## Si(111), with one H on each top Si atom, reaction Si-H* + SiCl4 → Si-SiCl3* + HCl (ligand exchange on a hydrogen-ended surface), 1.15 nm² cell
transition-state theory on HSE06-D3(BJ)//r2SCAN+rVV10 with a ωB97M-V cluster correction results
remark: not checked against measurements
log10 of the rate of crossing the barrier in s⁻¹ (from the gas at 1 Torr, per free site, 100 °C): -32.6
log10 of the rate of crossing the barrier in s⁻¹ (from the gas at 1 Torr, per free site, 200 °C): -25.3
log10 of the rate of crossing the barrier in s⁻¹ (from the gas at 1 Torr, per free site, 300 °C): -20.4
log10 of the rate of crossing the barrier in s⁻¹ (from the gas at 1 Torr, per free site, 400 °C): -17.0
log10 of the rate constant of crossing the barrier in s⁻¹ (from the adsorbed state, 100 °C): -26.1
log10 of the rate constant of crossing the barrier in s⁻¹ (from the adsorbed state, 200 °C): -17.8